According to DFT-HSE06, B replacing C in 3C-silicon carbide in F-43m, cubic (total spin moment of 1 μB in the 0 charge state and 0 μB in the -1 charge state) (remark: such values missed their lab check) has an emission bandwidth at 0 K for electron capture by a center of charge 0 of 0.45 eV. At the CCSD(T)//ωB97X-D3(BJ) level, the protonolysis channel of the gas-phase InCl3 + CH3C(O)OH reaction leading to In(CH3C(O)O)Cl2 + HCl shows a heat of reaction ΔH at 298 K of -18.9 kJ/mol. According to detailed balance with unit sticking on optB88-vdW//rev-vdW-DF2, Zr(N(CH3)2)4 adsorbed on Al-terminated D023-ZrAl3(110) (remark: the same calculation in rev-vdW-DF2 missed its lab check on binding energies) has a common logarithm of the desorption rate coefficient k_des in s⁻¹ at 200 °C of -3.8, a common logarithm of the desorption rate coefficient k_des in s⁻¹ at 300 °C of 0.9 and a common logarithm of the desorption rate coefficient k_des in s⁻¹ at 400 °C of 4.2. At the r²SCAN-D4//ωB97X-D3(BJ) level, the gas-phase dissociative ionization e⁻ + TeMe(OtBu) → TeMe + OtBu⁺ (rearranged) + 2 e⁻ (remark: not checked against measurements) shows a thermodynamic threshold (T = 0 K) of 7.96 eV. At the DFT-r2SCAN level, Si on Ge's site next to Si on Ge's site in alpha-quartz GeO2 in P3121 (charge 0, atom: Si with 4 O at 1.62 to 1.63 Å, part of the defect) shows a net Bader charge on Si in the ground state of 3.24 e. According to B2GP-PLYP-D3(BJ)//ωB97X-D3(BJ), the gas-phase ion-pair formation e⁻ + V(O)Et3 → VEt3⁺ (rearranged) + O⁻ + e⁻ (remark: not checked against measurements; spin-contaminated) has a thermodynamic threshold (T = 0 K) of 12.04 eV. At the RPBE level, scandium trialuminide in Pm-3m, cubic (L12, pulled along [221], free to relax laterally and in shear) shows a σ_true at 15% tensile strain of 9.98 GPa, a σ_true at 17.5% tensile strain of 10.3 GPa, a σ_true at 20% tensile strain of 10.2 GPa and a σ_true at 22.5% tensile strain of 3.22 GPa. At the DFT-HSE06 level, a complex of the O self-interstitial and Si replacing Zr in monoclinic zirconium dioxide (charge +1, spin 1/2, about C1 symmetry, nucleus: O with 1 Si at 1.78 Å and 2 Zr at 2.10 to 2.22 Å, 2.3 Å from the atom with the most spin) shows a smallest-magnitude principal value of the ¹⁷O hyperfine tensor of -1.22 MHz, an intermediate-magnitude principal value of the ¹⁷O hyperfine tensor of -1.32 MHz, an oxygen-17 hyperfine interaction tensor eigenvalue farthest from zero of -40.3 MHz and a core contribution to the ¹⁷O Fermi contact term of 10.8 MHz. According to DD-r²SCAN, a complex of a H interstitial and an O-site vacancy in baddeleyite-type hafnia (O site surrounded by 4 Hf atoms averaging 2.20 Å away, m_tot(q = -1) = 0 μB, m_tot(q = -2) = 1 μB) (remark: the host also self-traps holes; such values missed their lab check) has a vertical PL energy, valence band hole captured by the defect at q = -2 of 5.10 eV. At the HISS level, oxygen vacancy (V_O) close to the interface between amorphous Al2O3 and amorphous SiO2 (0.5 Å into the a-SiO2 from interface 1) (remark: one site in one model; a metastable level in HSE06; the defect moves or rebonds away from this site; the same calculation in HSE06 missed its lab check) shows a -1/-2 trap level above the valence band edge of amorphous Al2O3 of 4.96 eV. At the HSE06 (relaxed in HSE06) level, one water molecule incorporated either molecularly or dissociatively (two OH) in amorphous GaZnO of composition Ga:Zn = 2:1 (mean of void-adjacent sites) (remark: a learned potential made the glass; not checked against measurements, and a related check on crystals missed) shows an energy of the hydroxyl pair with respect to the undissociated molecule of -0.23 eV. At the rev-vdW-DF2 level, the band of the bend of CH bonded to two C (the 6th highest in wavenumber of 7 such; one mode per cell) at the reacting site after the step Si-H* + CoCp2 → Si-C5H5* + CoH(C5H5) on Si(100)-(2×1), with one H on each dimer atom (1.2 nm² cell) (remark: the product may have lower forms) shows a harmonic vibrational wavenumber ν̃ of 743 cm-1. According to r²SCAN+rVV10 on rescaled PBEsol geometries, atomic B_ads on the (111) face of copper in Fm-3m, cubic ((332) vicinal without reconstruction, B step (close-packed, triangular microfacet), terrace 11.7 Å wide, θ = 1 B/7.6 Å of step, terrace-centre hcp hollow, B–Cu coordination 3) (remark: not checked against measurements) has an E − E(most stable terrace site) of 0.02 eV. According to DFT-HSE06, Pd on Si's site in β-Si3N4 in P63/m (charge -3, spin 1/2, about C1 symmetry, nucleus: N with 2 Si at 1.63 to 1.65 Å and 1 Pd at 2.01 Å, 2.01 Å from the atom with the most spin) has a ¹⁴N principal hyperfine coupling constant (smallest in magnitude) of 5.38 MHz, a nitrogen-14 hyperfine interaction tensor eigenvalue with the middle absolute value of 5.66 MHz, a ¹⁴N HFC tensor principal value of greatest magnitude of 11.9 MHz and a core spin-polarisation contribution to the ¹⁴N Fermi contact term of -1.40 MHz. According to r²SCAN+rVV10 on rev-vdW-DF2 geometries, an ordered monolayer of the alcohol C12H26O (R-OH → RO* + H*, R = dodecyl, H* on a surface anion) on pristine RuO2(110) (molecular coverage 3.4 nm⁻², 2 per periodic cell) (remark: not checked against measurements; r2SCAN+rVV10's magnetism here may be an artefact; without spin, though the layer may be magnetic) has a reaction energy per molecule relative to the uncoated surface and gas-phase molecules (negative = favorable) of -2.76 eV. At the r²SCAN+rVV10 level, an isolated Mn adatom at the A-type step (square microfacet) of Re(0001) (remark: this method missed its lab check on barriers; functionals disagree on its spin) shows a hop barrier on the terrace at the top of the step of 0.049 eV, a step-edge diffusion barrier (hopping along the step's foot) of 0.419 eV, an activation energy for hopping down over the step edge, starting at the upper edge of 0.394 eV, an Ehrlich–Schwoebel barrier for hopping (step-descent saddle energy minus terrace saddle energy) of 0.433 eV, a descent saddle-point energy for the exchange mechanism, relative to the upper-edge adsorption site of 0.847 eV and an Ehrlich-Schwoebel (ES) barrier, exchange mechanism, as descent saddle minus terrace saddle of 0.886 eV. At the r²SCAN molecular dynamics level, the nitrogen recoil atom in disilicon dinitride oxide (sinoite-type, a > b > c, coordinated by 3 Si, 200-atom cell, T = 0 K, initial velocity ~3° from directly away from one bonded atom, 60° from a bond vector toward a neighbor, 14° to c, aimed to miss the N atom 2.5 Å ahead by 1.1 Å, one run at a recoil energy of 15.7 eV) shows a number of nitrogen vacancies remaining of 1, a number of oxygen vacancies remaining of 0.00, a number of silicon vacancies remaining of 0.00, a number of displaced atoms remaining (interstitial, off-site or antisite) of 1, a number of atoms relocated to another lattice site of their own species of 1 and a final distance of the primary recoil atom from its original lattice site of 2.6 Å. At the RPBE + harmonic transition-state theory on rescaled r²SCAN geometries and vibrations level, interstitial B diffusion in TiAlN2 in I4_1/amd, tetragonal (B displacing N from its site, fast in-plane direction in (001), B2H6 and H2 each at 1 bar, dilute, no compound formed) (remark: not checked against measurements) shows a log10 P (permeability in atoms/m/s, T = 100 °C) of -52.2, a log10 P (permeability in atoms/m/s, T = 400 °C) of -16.7 and a log10 P (permeability in atoms/m/s, T = 800 °C) of 0.1. According to r²SCAN with HSE06 band edges, Pd replacing La in bixbyite lanthana (lattice site of multiplicity 8 and Wyckoff letter a, bonded to 6 O, bond lengths averaging 2.45 Å) (remark: a further charge may be stable) has a highest stable charge state of 3 e and a lowest stable defect charge state of -3 e. At the DFT-r2SCAN level, an O atom (bonded to 4 In; to 3 In without the defect; 2.83 Å from the defect) at interstitial H (charge -1; as a hydroxyl; nearest metals Zn at 2.5 Å, In at 2.6 Å, In at 2.6 Å, In at 2.7 Å and In at 3.1 Å) in amorphous indium-zinc oxide (5:1 In:Zn) (remark: not checked against measurements; a learned potential made the glass; it may ionize in a larger cell; metals trap two of the electrons, and in HSE06 such forms are almost never as stable as charge +1; includes a lasting rearrangement of the glass; without the cell's charged background, about 0.2 eV higher per unit of positive charge; with the core hole its sign may differ) shows an initial-state chemical shift of the O 1s binding energy from its mean in the defect-free film of 0.02 eV and an O 1s BE shift (initial state only, same atom, defective minus pristine) of -0.12 eV. At the harmonic transition-state theory on rev-vdW-DF2 level, the elementary step MoCl5* → MoCl4* + Cl* on the Si termination of Mo3Si(110) at 17.7 nm⁻² Mo precoverage (1.35 nm² of surface per periodic cell) (remark: this method missed its lab check on clean surfaces' barriers; an adsorbed state may be short-lived; it may split as it lands; may be too fast, as any rise to the separated fragments isn't counted; a reactant or product has no intact minimum; further bonds break past the saddle) shows a 200 °C forward rate constant, log10(k/s⁻¹) of 12.1, a 300 °C forward rate constant, log10(k/s⁻¹) of 12.2 and a 400 °C forward rate constant, log10(k/s⁻¹) of 12.3. At the DFT-r2SCAN level, a Zn atom (bonded to 4 O; 3.88 Å from the defect) at interstitial H (charge -1; as H on metal; nearest metals Zn at 1.6 Å, Zn at 1.9 Å, In at 2.0 Å, Zn at 2.2 Å and In at 3.4 Å) in non-crystalline In–Ga–Zn oxide with [In]:[Ga]:[Zn] = 5:1:6 (remark: not checked against measurements; a learned potential made the glass; usually not the lowest form at this charge; without the cell's charged background, about 0.2 eV higher per unit of positive charge; with the core hole its sign may differ) shows an initial-state chemical shift of the Zn 1s binding energy from its mean in the defect-free film of 0.18 eV and a Zn 1s BE shift (initial state only, same atom, defective minus pristine) of 0.01 eV. At the DFT-r2SCAN level, a complex of Mg replacing B and C replacing B in boron nitride in F-43m, cubic (defect charge of 0) shows a N Bader charge (one atom, 1.0 Å from the defect center) of -1.83 e, a N Bader charge averaged over 2 atoms located 2.0 Å from the center of the defect of -1.76 e, a B Bader charge averaged over 2 atoms located 2.2 Å from the center of the defect of 2.20 e, a N Bader charge averaged over 2 atoms located 2.2 Å from the center of the defect of -2.24 e, a N Bader charge (one atom, 2.7 Å from the defect center) of -1.78 e and a B Bader charge averaged over 2 atoms located 2.9 Å from the center of the defect of 2.19 e. At the PBEsol ΔSCF on HSE06 geometries level, an added F atom (bonded to 1 Al at 1.67 Å; 0.8 Å into the amorphous SiO2 from the interface at the metal face (0001) of Al0.25Ga0.75N) at a Ga dangling bond (backed by three N) with added F (charge 0; at the interface at the metal face (0001) of Al0.25Ga0.75N) in a stack of SiO2 on the polar faces of Al0.25Ga0.75N (remark: atoms' shifts narrowly missed their lab check; one small model of the interface; the passivant doesn't stay bonded at the defect; the defect has rebonded away from its first site) shows a F 1s BE referenced to the Al0.25Ga0.75N VBM (calibrated to a single experimental peak) of 682.72 eV.